## Ac4Cd3In5 (space group P3m1)
DFT (PBEsol) results
density: 8.61 g/cm³
energy above competing phases: 0 meV/atom
states at Fermi level: 0.37 per eV per atom